Task: estimate the r²SCAN+rVV10 result for AgCuIn2Se4 (space group I-4).
Answer: gap slope with pressure 36.1 meV/GPa, computed gap slope with log volume -2.14 eV, computed least direct gap slope with log volume -2.14 eV and hydrostatic bulk modulus 59.4 GPa

Task: estimate the DFT-r2SCAN result for MgAl4 (space group I4/m).
Answer: nearest neighbours (Al–Al) 2.84 Å and nearest neighbours (Mg–Al) 2.89 Å